{"compound": "OH-terminated m-HfO2(-111) (terminal OH: 2.3 nm⁻², bridging OH: 2.3 nm⁻²)", "system": "Hf atom (bonded to 4 Cl, and to 2 O of the surface) of intact adsorbed HfCl4, surface concentration Γ = 0.76 nm⁻²", "method": "r2SCAN ΔSCF on r2SCAN+rVV10 geometries", "remark": "not checked against measurements; partly dissociated, with a bond stretched by over 18%; at best metastable, as a reacted form is lower; a bond of the surface opens; less sure for a transition metal in a compound", "Hf 4f7/2 chemical shift referenced to the hafnium atom bonded to 4 Cl in the free HfCl4 molecule [eV]": -2.26, "ΔBE_initial(Hf 4f7/2) vs. Hf bonded to 4 Cl in HfCl4(g) [eV]": -1.11, "final-state contribution to the Hf 4f7/2 core-level shift relative to Hf bonded to 4 Cl in gas-phase HfCl4 [eV]": -1.15}
{"compound": "wurtzite AlN", "space_group": "P63mc", "system": "interstitial Fe, neutral, 2 unpaired electrons, averaged over directions", "method": "PBEsol (partly with r2SCAN force constants) + T-matrix and Boltzmann transport", "remark": "the same calculation in r2SCAN missed its lab check; leaves out scattering by the defect's spin or reorientation", "defect density threshold for 10% suppression of κph at T = 300 K [cm^-3]": 3.7e+18, "defect density threshold for 50% suppression of κph at T = 300 K [cm^-3]": 5.4e+19}
{"compound": "the gas-phase dissociative electron attachment e⁻ + LuOCl → LuO⁻ + Cl", "method": "r2SCAN-D4//ωB97X-D3(BJ)", "remark": "not checked against measurements", "Eth (thermochemical, 0 K) [eV]": 3.12}
{"compound": "gas-phase dissociation AlH(SMe)⁻ → Al(SMe) + H⁻", "method": "ωB97M-V//ωB97X-D3(BJ)", "remark": "not checked against measurements", "dissociation energy D_0 [eV]": 2.47}
{"compound": "the gas-phase dissociation SiH3CH2SiH2Me⁺ → SiH3CHSiH2CH3⁺ (rearranged) + H", "system": "parent molecule: 1,3-disilabutane", "method": "ωB97M-V//ωB97X-D3(BJ)", "remark": "not checked against measurements", "dissociation energy D_0 [eV]": 0.47}
{"compound": "reaction Sc(Cp)* → Sc(cyclo[CCHCHCHCH])* + H* on Al/Sc-terminated Al3Sc(111) precovered with 13.8 Al per nm²", "system": "surface cell area 1.16 nm²", "method": "rev-vdW-DF2", "d(C–H) at the transition state for the bond being cleaved [Å]": 1.59, "magnitude of the TS imaginary frequency with the slab atoms held fixed [cm⁻¹]": 1266, "net adsorbate charge at the transition state from Bader analysis [e]": -0.18, "zero-point energy contribution to the forward activation barrier [eV]": -0.23}
{"compound": "gas-phase dissociative electron attachment e⁻ + MoMeF4 → MoF4 + CH3⁻", "method": "PBE0-D3(BJ)//ωB97X-D3(BJ)", "remark": "not checked against measurements", "Eth (thermochemical, 0 K) [eV]": 1.89}
{"compound": "dissociation of adsorbed Ta(CH3O)2(NH3) to adsorbed Ta(CH3O)(NH3) and CH3O on N-terminated ε-TaN(10-11)", "method": "harmonic transition-state theory on rev-vdW-DF2", "remark": "this method missed its lab check on barriers", "log10 k_fwd (s⁻¹) at 200 °C": 5.2, "log10 k_fwd (s⁻¹) at 300 °C": 6.7, "log10 k_fwd (s⁻¹) at 400 °C": 7.7, "300 °C reverse rate constant per site at unit coverages, log10(k/s⁻¹)": 4.2}
{"compound": "bare amorphous InGaZnO4", "system": "C atom (bonded to H and 2 C; one of 5 alike) of intact adsorbed aniline, coverage 0.86 per nm²", "method": "HSE06 ΔSCF on r2SCAN+rVV10 geometries", "remark": "not checked against measurements; one small patch, and a learned potential made the glass", "core-level C 1s binding-energy shift (relative to C bonded to H and 2 C in gaseous aniline, 1.39 and 1.40 Å from its heavy neighbours) [eV]": 1.03}
{"compound": "Si–Si bond scission by NH2O⁻ in water for the silicon model cluster SiH(SiH3)2–SiH3", "system": "explicit solvation by 3 further H2O, 1 mol dm⁻³ etchant, associative mechanism as an alternative to the lowest route found", "method": "DLPNO-CCSD(T)/CBS//B3LYP-D4 plus ωB97M-V/SMD solvation", "remark": "this method missed its lab check", "ΔG‡(25 °C, largest rise from reactants or any earlier minimum) [kJ/mol]": 90.3}
{"compound": "first transition state for H3PO4-assisted hydrolysis of the Si–O bond in Si(OH)3-OSiH3 (SiO2 cluster model) in aqueous solution", "system": "3 further explicit waters, etchant at 1 mol/L, associative path; at this point: Si-O forms", "method": "ωB97M-V/SMD//B3LYP-D4", "Si-O WBO (bond to leaving group)": 0.63, "central Si atomic charge (IAO) [e]": 1.89, "partial charge on the leaving oxygen from intrinsic atomic orbital analysis [e]": -1.01, "WBI(Si–O, forming)": 0.24}
{"compound": "detachment of acac from SiH3 in SiH3OC(CH3)(CHC(CH3)(O))* on Rh(111), with both fragments remaining adsorbed", "system": "acac: acetylacetonate", "method": "harmonic transition-state theory on rev-vdW-DF2", "remark": "this method missed its lab check on barriers; a lower, chelated state may have been missed; the barrier may be far too high, as the path may not begin at the reactant's lowest pose; it probably has a faster way to split; no saddle was found on the path; a reactant or product has no intact minimum; further bonds break past the saddle", "log10 k_fwd (s⁻¹) at 200 °C": 3.9, "log10 k_fwd (s⁻¹) at 300 °C": 5.9, "log10 k_fwd (s⁻¹) at 400 °C": 7.2}